First-principles data

Au4Al intermetallic [Cmmm] was studied in r²SCAN+D4+SOC, where its heat of formation equals -0.18 eV per atom.
ordered Zn0.2Hg0.8S0.2Se0.2Te0.6 [Cm] was studied in optPBE-vdW, where its heat of formation equals -0.18 eV per atom.
Al4PBiSb2 [P-4m2] was studied in DFT (LDA), where its heat of formation equals -0.14 eV per atom.
NbTe [P-6m2] was studied in optB88-vdW, where its heat of formation equals -0.04 eV per atom.
the rubidium silver antimonide Rb2AgSb [Cmcm] was studied in DFT-PBEsol, where its heat of formation equals -0.36 eV per atom.
the barium gold cadmium germanide BaAuCdGe2 [I-4m2] was studied in DFT-HSE06 (remark: doubtful: it includes the strain energy of another functional's geometry), where its heat of formation equals -0.45 eV per atom.
Within PET-OMAD-S (machine-learned potential), Al3SbTe2 [Immm] is found to have a heat of formation of -0.18 eV per atom.
Within r²SCAN+D3(BJ), ordered LuScS2Br0.5Cl1.5 [Fmm2] is found to have a heat of formation of -2.41 eV per atom.